Within HSE, a Si dangling bond (backed by two C and one N) near the interface of nitrided SiO2 on 4H-SiC(11-20) (0.6 Å into the 4H-SiC from interface 2, total charge 0, reaction: Si-H + H′2 → Si-H′ + HH′) (remark: one path at one site in one model; this method missed its lab check) is found to have an energy barrier from the initial state to the transition state of 2.10 eV, a barrier height for the reverse reaction of 2.64 eV and an energy change of the reaction (products minus reactants) of -0.53 eV.
Within r²SCAN+rVV10, a Si dangling bond backed by two O and one Si near the SiO2/Si(110) interface (1.4 Å into the amorphous SiO2 from interface 1, total charge 0, reaction: Si• + H2O → Si-OH + H) (remark: one path at one site in one model; the released atom ends up bonded, not free; an end point may not be fully relaxed; more than one step, with one saddle converged; the path dips below its start; not checked against measurements) is found to have an energy barrier from the initial state to the transition state of 0.44 eV.
an unsaturated Si bond with three Si back-bonds near the SiO2/Si0.75Ge0.25(001) interface, Si0.75Ge0.25 being strained to Si (0.8 Å into the Si0.75Ge0.25 from interface 2, total charge 0, reaction: Si• + HCl → Si-Cl + H) was studied in r²SCAN (remark: one path at one site in one model; the released atom ends up bonded, not free; not checked against measurements), where its energy barrier from the initial state to the transition state equals 0.36 eV, its barrier height for the reverse reaction equals 1.20 eV and its energy change of the reaction (products minus reactants) equals -0.83 eV.
O vacancy in the vicinity of the a-InGaZnO4/a-SiO2 interface (6.4 Å into the amorphous InGaZnO4 from interface 1, total charge +1, reaction: H in the O vacancy → the vacancy + H on a nearby anion) was studied in HISS (remark: one path at one site in one model; not checked against measurements), where its energy barrier from the initial state to the transition state equals 1.32 eV, its barrier height for the reverse reaction equals 1.11 eV and its energy change of the reaction (products minus reactants) equals 0.21 eV.